Simulation summary

We ran TPSS on IrPtRu2Ni4Si4 (space group I4mm) (remark: doubtful: it includes the strain energy of another functional's geometry) and found that its energy of mixing from PtRuNi2Si2 and IrRuNi2Si2 in the P4mm structure is -2.750 meV/atom.